Simulation summary

| formula | case | method | remark | activation barrier from the adsorbed reactant [eV] | reverse activation barrier from the separately adsorbed products [eV] |
|---|---|---|---|---|---|
| transfer of one hydrogen atom from NH$_{3}$* to the surface, leaving NH$_{2}$*, on Ru(0001) initially covered with 1.3 EtCp groups/nm² | 1.59 nm² cell | rev-vdW-DF2 | this method missed its lab check on clean surfaces' barriers | 1.25 | 1.45 |